Simulation summary

compound & symmetry & case & functional & remark & result \\
\hline
La₄S₂TeSeH₄ & #12 & (001) plane strained biaxially by +1.6% & DFT-PBEsol & without LO-TO splitting & ω_max(Γ) 1077 cm^-1 \\
Nb₂PtAl₃ & #65 & - & BEEF-vdW & - & min. optical phonon freq. at Γ (imag. as negative) 71.18 cm^-1 \\
Sr₂HgO₂Cl₂ & #12 & (001) plane strained biaxially by -0.5% & LAK & - & calculated minimum direct energy gap 4.510 eV \\
Sr₄YSc₇O₁₆ & #6 & at p = 4 GPa & DFT-r2SCAN & - & longest Sc–neighbour distance in the first coordination sphere 2.177 Å; ΔV/V -2.502 % \\